DFT results

ScTiN2 [P4/mmm, no. 123]; TM; enthalpy of formation: -1.90 eV per atom
PbHgZn2Se4 [P3m1, no. 156]; MACE-MPA-0 (machine-learned potential); enthalpy of formation: -0.47 eV per atom
Sr3Ag2Zn2Sb4 [P-3m1, no. 164]; PET-OMAD-S (machine-learned potential); enthalpy of formation: -0.62 eV per atom
Mg2Hg2S3Te [R3m, no. 160]; vdW-DF (remark: doubtful: it includes the strain energy of another functional's geometry); enthalpy of formation: -0.79 eV per atom
CdSn4Te5 [I4/mmm]; r²SCAN; enthalpy of formation: -0.29 eV per atom
Hf2IrAl5 [C2/m, no. 12]; HSE06; enthalpy of formation: -0.40 eV per atom
MnFe3P4 [Pmm2, no. 25]; LDA; enthalpy of formation: -0.41 eV per atom
Ti2Co3Sn2 [R3m, no. 160]; PBEsol; enthalpy of formation: -0.47 eV per atom
Pd2Ag2Sn3 [Amm2, no. 38]; HSE06 (remark: doubtful: it includes the strain energy of another functional's geometry); enthalpy of formation: -0.16 eV per atom
CaCu2Al [R-3m, no. 166]; vdW-DF3-opt2; enthalpy of formation: -0.28 eV per atom
Zr3Co2Cu [P4/mmm, no. 123]; PBEsol; enthalpy of formation: -0.26 eV per atom
rhenium triboride (ReB3) [R-3m, no. 166]; r²SCAN; enthalpy of formation: -0.10 eV per atom
ScAuGa [P-6m2, no. 187]; OFR2; enthalpy of formation: -0.78 eV per atom
Cd2AuGaSe4 [I-42m, no. 121]; r²SCAN; enthalpy of formation: -0.56 eV per atom
In3ScO6 [R-3]; MACE-MPA-0 (machine-learned potential); enthalpy of formation: -2.19 eV per atom
GeSe2 [P-3m1]; optB88-vdW (remark: doubtful: it includes the strain energy of another functional's geometry); enthalpy of formation: -0.09 eV per atom [experiment: GeSe2 (phase not stated): formation enthalpy -93.2 kJ/mol (298.15 K)]
MgCdZn2O4 [Cmmm, no. 65]; RPA@r2SCAN; enthalpy of formation: -1.85 eV per atom
HfNbV2N4 [P4/mmm]; SCAN (remark: doubtful: it includes the strain energy of another functional's geometry); enthalpy of formation: -1.39 eV per atom
YV2O6 [C2/m, no. 12]; r²SCAN; enthalpy of formation: -3.02 eV per atom
CsCl3 [R-3m, no. 166]; r²SCAN; enthalpy of formation: -1.19 eV per atom
HfRhIn5 [P4/mmm, no. 123]; PBEsol; enthalpy of formation: -0.23 eV per atom
Ta2Co8NiGa [P3m1]; MACE-MPA-0 (machine-learned potential); enthalpy of formation: -0.11 eV per atom
Ta8Ru3Zn [P4/mmm, no. 123]; r²SCAN; enthalpy of formation: -0.22 eV per atom
Ta2W3Pb [Cmmm]; PBEsol; enthalpy of formation: 0.35 eV per atom